First-principles data

diffusion of Ta along the Cu(111)–β-Si3N4(0001) coincidence boundary, 9:1 heterointerface supercell, azimuthal angle 0°, misfit strain of -0.3% and -0.3% accommodated in Si3N4 by r2SCAN meta-GGA (remark: this method missed its lab check; an idealized interface) -> migration energy of the Ta–vacancy pair on Cu sites along [-101] 1.30 eV, migration energy of the Ta–vacancy pair on Cu sites along [1-21] 1.30 eV, migration activation energy E_m of interstitial(cy) Ta parallel to [-101] 1.34 eV, migration activation energy E_m of interstitial(cy) Ta parallel to [1-21] 1.34 eV
Ta diffusion in bulk Cu by r2SCAN meta-GGA (remark: this method missed its lab check) -> migration barrier of the Ta_Cu–V_Cu complex 0.77 eV